First-principles data

Formula; Case; Functional; Remark; Hf 4f binding energy shift with respect to the average peak position within the monoclinic HfO2 without the defect [eV]; Initial-state component of the Hf 4f CLS vs. the mean line in the interior of pristine m-HfO2 [eV]; Final-state relaxation contribution to the Hf 4f BE shift relative to the average for atoms inside pristine monoclinic HfO2 [eV]
m-HfO2(001) on a-SiO2; "Hf atom (bonded to 6 O at 2.04 to 2.31 Å; 2.0 Å from the defect's centre; 3.9 Å into the monoclinic HfO2 from the interface) at an O vacancy (charge -2; 2.5 Å into the monoclinic HfO2 from the interface) in a stack"; PBEsol ΔSCF on HSE06 geometries; "atoms' shifts narrowly missed their lab check; one small model of the interface; the frozen core made Hf's shifts 21% too large in test molecules"; -2.00; -1.34; -0.66